{"formula": "a-SiO2 with 4.1 surface OH sites per nm²", "case": "etch step (*O)2SiF2 + H2O(g) + H2O(g) → (*O)SiF2(OH) + *OH + H2O(g) (H2O breaking the Si-O back bond, with a second H2O as the proton's relay; once the site has reacted with 1 HF), at the Si that starts bonded to F at 1.57, F at 1.58, O at 1.60 and O at 1.61 Å, whose 1.61 Å bond breaks, 1.45 nm² cell", "xc": "RPBE//r2SCAN+rVV10", "remark": "r2SCAN+rVV10 missed its lab check on barriers; one patch of a glass that a learned potential made; one site of one small amorphous model; the surface is metastable, as it has a lower form", "activation barrier (from the adsorbed state) [eV]": 1.34, "transition-state energy (relative to the separated reactants) [eV]": 0.62, "overall barrier (largest rise from any state to a later one, desorption included) [eV]": 1.34}